Simulation summary

formula  symmetry  system  functional  remark  result
Ga2Al2PAs3  Pmm2  neutral H interstitial, 32-atom cell  HSE  -  calculated widest gap near the Fermi level 1.214 eV; calculated gap between filled and empty levels 0.000 eV
FeB (iron boride)  Cmcm, #63  zirconium on the iron site, 1 in 12  GGA-PBEsol  -  lattice constant a 2.909 Å; lattice constant b 7.602 Å; lattice constant c 2.949 Å; mean distance from the doped site to its 7 nearest neighbours 2.320 Å; change in volume per atom 5.538 %
AsO8VY2  I-4m2, #119  (100) face, 3.5 Å film  vdW-DF-cx  -  ionization potential 7.16 eV
SrLaGaO4  I4mm  (100) surface, 9.6 Å film  r²SCAN+D3(BJ)-ATM  doubtful: it includes the strain energy of another functional's geometry  surface energy 1.40 J/m²
A15 Nb3Te  -  rhenium on the niobium site, 1 in 24  optB86b-vdW  doubtful: it includes the strain energy of another functional's geometry  substitution energy 1.30 eV
SnPbTi2O6 (tin lead titanium oxide)  I4mm, #107  -  HSE  -  volume 13.5 Å³ per atom
Pt-Au-Cu compound Pt2AuCu  R-3m, #166  -  GGA-PBEsol  -  bulk modulus 228 GPa
Ni-Au-Ag compound NiAu4Ag  P4/mmm, #123  (110) face, 8.1 Å film  GGA-PBEsol  -  work function 5.10 eV
Gd-Hg compound GdHg  Pm-3m, #221  (110) face, 10.4 Å film  r²SCAN  -  work function 3.45 eV
half-Heusler GePtTi  -  yttrium on the platinum site, 1 in 8  PBEsol+DMFT  -  largest lasting moment of a d shell in the paramagnet 0.107 μB; largest instantaneous moment of a d shell 1.563 μB
La2Pd5P2 (lanthanum palladium phosphide)  P4/mmm, #123  neutral phosphorus self-interstitial, 36-atom cell  HISS  -  density of states within about 0.4 eV of the Fermi level 0.217 states/eV per atom
Sn3Se4 (tin selenide)  C2/m, #12  -  HSE  -  density of states within about 0.2 eV of the Fermi level 0.337 states/eV per atom
GeO6SiSn  P312, #149  neutral lithium interstitial, 27-atom cell  GGA-PBEsol  -  calculated widest gap near the Fermi level 2.228 eV; calculated gap between filled and empty levels 0.000 eV
Mg-Zr-Ti compound MgZr2Ti  P4/mmm, #123  -  LDA  -  density of states within about 0.4 eV of the Fermi level 0.925 states/eV per atom
Li2PbGeSe4  I-42m  (100) surface, 10.3 Å film  GGA-PBEsol  -  electron affinity 4.27 eV
LaRuCoB2 (lanthanum ruthenium cobalt boride)  I-4m2, #119  (100) face, 7.5 Å film  MACE-MPA-0 (machine-learned potential)  -  surface energy 1.80 J/m²
CaIr2B2 (calcium iridium boride)  Fddd, #70  (010) face, 4.6 Å film  GGA-PBEsol  doubtful  density of states within about 0.2 eV of the Fermi level 0.361 states/eV per atom
Sc2Mn2CSi2  I4/mmm  (100) surface, 7.5 Å film  PET-OMat-S (machine-learned potential)  -  surface energy 1.61 J/m²
Ti5Se4 (titanium selenide)  I4/m, #87  bismuth on the titanium site (7-fold site), 6.67% Bi  BEEF-vdW  -  density of states within about 0.4 eV of the Fermi level 0.756 states/eV per atom
Nb-V compound Nb5V  C2/m, #12  (110) face, 6.1 Å film  GGA-PBEsol  -  calculated band gap 0.00 eV
Ca3La5Se8 (calcium lanthanum selenide)  R-3m, #166  -  WC  -  density of states within about 0.4 eV of the Fermi level 0.476 states/eV per atom
Ca-Pd-Cu-Zn compound CaPdCuZn  R3m, #160  (11-20) face, 4.3 Å film  vdW-DF-C09  doubtful: it includes the strain energy of another functional's geometry  surface energy 1.40 J/m²
Ti-Pt compound Ti4Pt3  R-3, #148  manganese on the titanium site (site 2 of 3), 1 in 16  GGA-PBEsol  -  substitution energy 0.65 eV
PtS  P42/m  B substituting for Pt (site 1 of 3), 1 in 16  MS-PBEl  doubtful: it includes the strain energy of another functional's geometry  substitution energy 2.71 eV